At the ωB97X-D3(BJ) level, gaseous Mg(NH2)⁺ (singlet, cation of: amidomagnesium) shows a Hirshfeld charge of the magnesium atom of 1.21 e and a Hirshfeld charge of the amido ligand of -0.21 e. According to ωB97X-D3(BJ), gaseous MgCl(SMe) (name: chloro(methanethiolato)magnesium) has a Hirshfeld charge of the magnesium atom of 0.66 e, a Hirshfeld charge of the chlorine atom of -0.37 e and a Hirshfeld charge on the methanethiolato ligand of -0.29 e. At the ωB97X-D3(BJ) level, gaseous MgH(vinyl)⁻ (doublet, anion of: hydrido(vinyl)magnesium) shows a Hirshfeld charge of the magnesium atom of -0.14 e, a Hirshfeld partial charge on the terminal hydrogen bound to the central magnesium of -0.32 e, a Hirshfeld charge of the vinyl ligand of -0.54 e, an integrated spin density on the Mg atom (Hirshfeld partitioning) of 0.85, a net Hirshfeld spin population at the lone H ligand of the central Mg of 0.05 and a Hirshfeld spin population of the vinyl group of 0.10. According to ωB97X-D3(BJ), gaseous MgBr (name: magnesium monobromide) has a Hirshfeld charge of the magnesium atom of 0.37 e, a Hirshfeld charge of the bromine atom of -0.37 e, an integrated spin density on the Mg atom (Hirshfeld partitioning) of 0.92 and an integrated spin density on the Br atom (Hirshfeld partitioning) of 0.08. At the ωB97X-D3(BJ) level, gaseous MgCl(NCO) (name: chloro(isocyanato)magnesium) shows a Hirshfeld charge of the magnesium atom of 0.80 e, a Hirshfeld charge of the chlorine atom of -0.35 e and a Hirshfeld charge on the isocyanato ligand of -0.45 e. At the ωB97X-D3(BJ) level, gaseous Mg(allyl)2⁺ (doublet, cation of: bis(allyl)magnesium) shows a Hirshfeld charge of the magnesium atom of 0.63 e, a least positive Hirshfeld charge on one allyl ligand of -0.09 e, a most positive Hirshfeld charge on one allyl ligand of 0.45 e, an integrated spin density on the Mg atom (Hirshfeld partitioning) of 0.07, a lowest Hirshfeld spin population on one allyl ligand of 0.00 and a highest Hirshfeld spin population on one allyl ligand of 0.92. According to ωB97X-D3(BJ), gaseous Mg(tBu)Cl (name: (tert-butyl)chloromagnesium) has a Hirshfeld charge of the magnesium atom of 0.65 e, a Hirshfeld charge on the tert-butyl group of -0.27 e and a Hirshfeld charge of the chlorine atom of -0.39 e. According to ωB97X-D3(BJ), gaseous MgH(iPr)⁺ (doublet, cation of: hydrido(isopropyl)magnesium) has a Hirshfeld charge of the magnesium atom of 0.74 e, a Hirshfeld partial charge on the terminal hydrogen bound to the central magnesium of -0.17 e, an iPr group charge (Hirshfeld) of 0.43 e, an integrated spin density on the Mg atom (Hirshfeld partitioning) of 0.10, a net Hirshfeld spin population at the lone H ligand of the central Mg of 0.03 and a Hirshfeld spin population on the isopropyl ligand of 0.87.